{"formula": "H2Ni3Se", "sg": "#129", "xc": "isotropic Eliashberg theory in r²SCAN", "superconducting critical temperature Tc (isotropic Migdal–Eliashberg, r2SCAN) [K]": 0.8}
{"formula": "C5Ge3Mo4Zr4", "sg": "#164", "xc": "isotropic Eliashberg theory in r²SCAN", "superconducting critical temperature Tc (isotropic Migdal–Eliashberg, r2SCAN) [K]": 7.7}